Simulation summary

RbAg5 [P6/mmm, No. 191] by r²SCAN → direction-averaged Drude plasma frequency 5.315 eV, bare in-plane plasma frequency ω_p,ab 4.674 eV, Drude plasma frequency for light polarized along c 6.408 eV, ρ_0λ averaged over transport directions 17.43 10⁻¹⁶ Ω m², ρλ perpendicular to the c-axis 21.08 10⁻¹⁶ Ω m², (ρλ)_c 12.94 10⁻¹⁶ Ω m²
BaCuAlSi2 [I-4m2] by r²SCAN (remark: doubtful: two programs disagree under PBEsol) → direction-averaged Drude plasma frequency 3.307 eV
TiAl3-type NbGa3, +0.8% [001] uniaxial strain by PBEsol (remark: doubtful) → direction-averaged Drude plasma frequency 2.312 eV, Drude plasma frequency for light polarized along c 2.455 eV
BaSr2Ca3 [P4/mmm, No. 123] by PBEsol (remark: doubtful) → direction-averaged Drude plasma frequency 1.739 eV, bare in-plane plasma frequency ω_p,ab 1.778 eV, ρλ perpendicular to the c-axis 32.46 10⁻¹⁶ Ω m²
La3CuN [P4/mmm] by r²SCAN → direction-averaged Drude plasma frequency 4.385 eV, bare in-plane plasma frequency ω_p,ab 4.758 eV, Drude plasma frequency for light polarized along c 3.524 eV, ρ_0λ averaged over transport directions 12.14 10⁻¹⁶ Ω m², ρλ perpendicular to the c-axis 10.41 10⁻¹⁶ Ω m², (ρλ)_c 18.16 10⁻¹⁶ Ω m²
L12 PdAu3 [Pm-3m, No. 221] by r²SCAN → direction-averaged Drude plasma frequency 7.274 eV, ρ_0λ averaged over transport directions 9.964 10⁻¹⁶ Ω m², E − E(Pmm2) -31.59 meV per atom
Ru2Co [C2/c, No. 15] by PBEsol (remark: doubtful) → direction-averaged Drude plasma frequency 5.034 eV
AgZr3 [I4/mmm, No. 139] by PBEsol (remark: doubtful) → direction-averaged Drude plasma frequency 3.857 eV, bare in-plane plasma frequency ω_p,ab 3.878 eV, Drude plasma frequency for light polarized along c 3.814 eV